DFT results

Q: What does hybrid DFT (HSE06) give for Ca2ZnSO6 (R-3)?
A: The calculated band gap is 3.96 eV.

Task: estimate the hybrid DFT (HSE06) result for Ge1 Mn2 Sn1 (I4mm, #107).
Answer: calculated band gap 0.00 eV